Calculated properties

Compound	Symmetry	Case	Functional	Result
chalcopyrite zinc tin antimonide	-	-	PBEsol	volume per atom 31.0 Å3/atom
ordered Zr$_{0.5}$Ti$_{0.5}$Al$_3$	P4/mmm, no. 123	-	AM05	volume per atom 16.1 Å3/atom
HgBiAs	R3m, no. 160	-	WC	volume per atom 25.5 Å3/atom
rhombohedral MnCuF6	R-3	lattice fixed to that of MnAgF6	LDA	net magnetization 0.37 μB/atom
MgInAlO4	R3m	+2% uniaxial strain along [0001]	PBEsol	computed band gap 2.52 eV
CaY$_2$AlO	P4/mmm, no. 123	-	HSE12s	volume per atom 21.2 Å3/atom
PbSn$_4$SeTe$_4$	I4mm, no. 107	(100) biaxial strain, ε = +2%	MACE-MPA-0 (machine-learned potential)	volume per atom 33.2 Å3/atom
Li$_2$ScBS$_4$	I$\bar{4}$, no. 82	-	PBEsol	low-frequency dielectric constant 8.2